Calculated properties

HISS run on cubic carbon [Fd-3m], Os on a lattice site, total magnetic moment 1 μB for q = +1 and 0 μB for q = 0 (remark: this method missed its lab check) finished: E(+1/0) - E_VBM = 0.77 eV, donor ionization energy (+1/0) = 5.25 eV
r²SCAN on r²SCAN+rVV10 geometries run on bare m-ZrO2(-111) surface, surface Zr atom (bonded to 6 O, and to N of the adsorbate; 1.2 Å below the adsorbate-free surface's top heavy atom) beside reacted trisilylamine (split into SiH3 (on O) and H6NSi2 (on Zr)), coverage 0.75 × 10¹⁴ cm⁻² (remark: other products may be lower) finished: initial-state Bader charge of Zr (no core hole) = 2.63 e, atoms-in-molecules (AIM) charge on Zr with the core vacancy present and its charge counted = 2.66 e
r2SCAN run on YAG (Y3Al5O12) [Ia-3d], interstitial Cl (remark: the guest may have taken a host atom's site; this charge state isn't settled) finished: Bader charge of the Cl atom in charge state -1 = -0.85 e
rev-vdW-DF2 run on amorphous SiO2 with 4.1 OH per nm², band of the torsion of CH3 bonded to N (mixed with the rock of CH3 bonded to N; one mode per cell) at the reacting site before the step O-H* + O-Hf(C5H5)(NMe2)2* → (O)2Hf(C5H5)(NMe2)* + HNMe2 (earlier: HfCp(NMe2)3 binds at O-H and loses NMe2 as HNMe2), 1.5 nm² cell (remark: not checked against measurements; one small patch, and a learned potential made the glass) finished: infrared intensity per cell for polarization perpendicular to the surface = 0.8 km/mol
r2SCAN run on a-In–Ga–Zn–O with cation ratio In:Ga:Zn = 1:1:4, O atom (bonded to 1 Ga and 3 Zn; 3.62 Å from the defect) at interstitial H (charge +1; as a hydroxyl; nearest metals Zn at 2.3 Å, Zn at 2.4 Å, Zn at 2.4 Å, In at 2.5 Å and Zn at 2.6 Å) (remark: not checked against measurements; a learned potential made the glass; includes a lasting rearrangement of the glass; without the cell's charged background, about 0.2 eV higher per unit of positive charge; with the core hole its sign may differ) finished: O 1s BE shift (initial state only) vs. mean O BE of the defect-free film = 0.21 eV, O 1s binding energy shift without final-state effects, relative to the same atom in the absence of the defect = -0.08 eV
optB88-vdW//rev-vdW-DF2 run on BH2F* dissociation to BH2* + F* at the (110) surface of molybdenum (remark: not checked against measurements) finished: reaction energy E_rxn, non-interacting separate adsorbates = -0.30 eV
optB88-vdW//rev-vdW-DF2 run on the reaction NH3* + O* → NH2* + OH* on Si-terminated tetragonal MoSi2(112) (remark: not checked against measurements) finished: reaction energy E_rxn, non-interacting separate adsorbates = -0.52 eV
PBE0-D3(BJ)//ωB97X-D3(BJ) run on dissociative ionization of gaseous B(NH2)2 to B(NH2)⁺ + NH2 + 2e⁻ by electron impact (remark: not checked against measurements) finished: thermochemical threshold at 0 K = 12.94 eV
rev-vdW-DF2//r²SCAN+rVV10 run on non-crystalline Si3N4 with 4.3 surface NH2 and 4.3 surface NH per square nanometer, HfCl4 adsorbed on a full inhibitor layer of butanoic acid (bound by nPrCOOH + NH2* → C4H7O2* + NH3; 4.3 per nm²), less one molecule per cell,, simulation cell cross-section 1.16 nm² (remark: not checked against measurements; one patch of a glass that a learned potential made; the slab has a lower form) finished: energy of molecular adsorption, with negative values meaning bound = -1.22 eV
PBEsol on rescaled r²SCAN geometries run on cubic nickel monoaluminide [Pm-3m], self-supporting film (orientation (100), thickness 0.72 nm), 5 atomic planes, Al termination on each side, ordered F adsorption on the top surface at 6.1 atoms nm⁻², [010] transport at 300 K (remark: not checked against measurements) finished: conductance per unit width in the ballistic limit (Fermi energy shifted by -0.2 eV) = 8.96 G₀/nm, conductance per unit width in the ballistic limit (Fermi energy shifted by -0.1 eV) = 7.82 G₀/nm, conductance per unit width in the ballistic limit (Fermi energy shifted by +0.1 eV) = 8.72 G₀/nm, conductance per unit width in the ballistic limit (Fermi energy shifted by +0.2 eV) = 8.88 G₀/nm
ωB97M(2)//PBE0-D3(BJ) run on gas-phase reaction In(NEtMe) → InH + MeN=CHMe (remark: not checked against measurements; the saddle lies below the separated products) finished: enthalpy of activation, ΔH‡, at T = 298 K for one step = 122.9 kJ mol⁻¹
r²SCAN ΔSCF run on a-InGaZnO4 (cooling rate 3 K/ps), Ga atom (with a share of the trapped electrons; neighbours O at 1.90, 1.91 and 1.93 Å; nearest metal Zn at 2.38 Å; 2.76 Å from the defect) at interstitial H (charge -1; as a hydroxyl; nearest metals Zn at 2.5 Å, Ga at 2.7 Å, Ga at 2.8 Å, Zn at 2.8 Å and In at 2.9 Å) (remark: not checked against measurements; a learned potential made the glass; metals trap two of the electrons, and in HSE06 such forms are almost never as stable as charge +1; without the cell's charged background, about 0.2 eV higher per unit of positive charge) finished: E_B(Ga 2p) − ⟨E_B(Ga 2p, defect-free film)⟩ = -0.69 eV